r2SCAN+rVV10 gives MnZnBaSe3 (space group No. 63) a root mean square displacement (RMSD) of Ba along the crystallographic a axis at 298 K of 0.094 Å, an rms displacement of Ba along the b axis at 298 K of 0.106 Å, a r.m.s. amplitude of thermal vibration of Ba along the c-axis at T = 298 K of 0.147 Å, a root mean square displacement (RMSD) of Zn along the crystallographic a axis at 298 K of 0.104 Å, an rms displacement of Zn along the b axis at 298 K of 0.108 Å and a r.m.s. amplitude of thermal vibration of Zn along the c-axis at T = 298 K of 0.113 Å.

r2SCAN gives SnZnY (space group No. 194) a r.m.s. amplitude of thermal vibration of Y along the c-axis at T = 298 K of 0.085 Å, an Y RMS displacement ⊥ c at 298 K of 0.087 Å, a r.m.s. amplitude of thermal vibration of Zn along the c-axis at T = 298 K of 0.124 Å, a Zn RMS displacement ⊥ c at 298 K of 0.085 Å, a r.m.s. amplitude of thermal vibration of Sn along the c-axis at T = 298 K of 0.089 Å and a Sn RMS displacement ⊥ c at 298 K of 0.078 Å.

r2SCAN predicts that Ba2UO10P2 (space group No. 2) has a root mean square displacement (RMSD) of P along the crystallographic a axis at 298 K of 0.088 Å, an rms displacement of P along the b axis at 298 K of 0.093 Å, a r.m.s. amplitude of thermal vibration of P along the c-axis at T = 298 K of 0.089 Å, a root mean square displacement (RMSD) of O along the crystallographic a axis at 298 K of 0.114 Å, an rms displacement of O along the b axis at 298 K of 0.120 Å and a r.m.s. amplitude of thermal vibration of O along the c-axis at T = 298 K of 0.119 Å.

r2SCAN+rVV10 gives WZnO4 (space group No. 15) a root mean square displacement (RMSD) of Zn along the crystallographic a axis at 298 K of 0.079 Å, an rms displacement of Zn along the b axis at 298 K of 0.124 Å, a r.m.s. amplitude of thermal vibration of Zn along the c-axis at T = 298 K of 0.083 Å, a root mean square displacement (RMSD) of W along the crystallographic a axis at 298 K of 0.070 Å, an rms displacement of W along the b axis at 298 K of 0.076 Å and a r.m.s. amplitude of thermal vibration of W along the c-axis at T = 298 K of 0.064 Å.

r2SCAN+U gives Ta2CoMg2O8 (space group No. 15) a root mean square displacement (RMSD) of Mg along the crystallographic a axis at 298 K of 0.086 Å, an rms displacement of Mg along the b axis at 298 K of 0.071 Å, a r.m.s. amplitude of thermal vibration of Mg along the c-axis at T = 298 K of 0.070 Å, a root mean square displacement (RMSD) of Co along the crystallographic a axis at 298 K of 0.080 Å, an rms displacement of Co along the b axis at 298 K of 0.072 Å and a r.m.s. amplitude of thermal vibration of Co along the c-axis at T = 298 K of 0.069 Å.

r2SCAN gives chalcopyrite AlCuS2 (space group No. 122) a r.m.s. amplitude of thermal vibration of Cu along the c-axis at T = 298 K of 0.120 Å, a Cu RMS displacement ⊥ c at 298 K of 0.119 Å, a r.m.s. amplitude of thermal vibration of Al along the c-axis at T = 298 K of 0.086 Å, an Al RMS displacement ⊥ c at 298 K of 0.089 Å, a r.m.s. amplitude of thermal vibration of S along the c-axis at T = 298 K of 0.088 Å and a S RMS displacement ⊥ c at 298 K of 0.087 Å.

r2SCAN predicts that BeKF3 (space group No. 19) has a root mean square displacement (RMSD) of K along the crystallographic a axis at 298 K of 0.133 Å, an rms displacement of K along the b axis at 298 K of 0.153 Å, a r.m.s. amplitude of thermal vibration of K along the c-axis at T = 298 K of 0.172 Å, a root mean square displacement (RMSD) of Be along the crystallographic a axis at 298 K of 0.111 Å, an rms displacement of Be along the b axis at 298 K of 0.130 Å and a r.m.s. amplitude of thermal vibration of Be along the c-axis at T = 298 K of 0.137 Å.

r2SCAN gives ZnYSbO (space group No. 129) a r.m.s. amplitude of thermal vibration of O along the c-axis at T = 298 K of 0.100 Å and an O RMS displacement ⊥ c at 298 K of 0.082 Å.

r2SCAN+rVV10 gives Bi2Au3K2Fr (space group No. 166) a r.m.s. amplitude of thermal vibration of Fr along the c-axis at T = 298 K of 0.190 Å, a Fr RMS displacement ⊥ c at 298 K of 0.148 Å, a r.m.s. amplitude of thermal vibration of K along the c-axis at T = 298 K of 0.160 Å, a K RMS displacement ⊥ c at 298 K of 0.171 Å, a r.m.s. amplitude of thermal vibration of Au along the c-axis at T = 298 K of 0.171 Å and an Au RMS displacement ⊥ c at 298 K of 0.201 Å.

r2SCAN gives YAuSnS3 (space group Pnma) a root mean square displacement (RMSD) of Y along the crystallographic a axis at 298 K of 0.105 Å, an rms displacement of Y along the b axis at 298 K of 0.091 Å, a r.m.s. amplitude of thermal vibration of Y along the c-axis at T = 298 K of 0.107 Å, a root mean square displacement (RMSD) of Au along the crystallographic a axis at 298 K of 0.135 Å, an rms displacement of Au along the b axis at 298 K of 0.136 Å and a r.m.s. amplitude of thermal vibration of Au along the c-axis at T = 298 K of 0.105 Å.

r2SCAN gives ZrSi2O6 (space group C2/c) a root mean square displacement (RMSD) of O along the crystallographic a axis at 298 K of 0.084 Å, an rms displacement of O along the b axis at 298 K of 0.099 Å and a r.m.s. amplitude of thermal vibration of O along the c-axis at T = 298 K of 0.090 Å.

r2SCAN+rVV10 gives AlIn4CuSe8 (space group No. 111) a r.m.s. amplitude of thermal vibration of Se along the c-axis at T = 298 K of 0.110 Å and a Se RMS displacement ⊥ c at 298 K of 0.120 Å.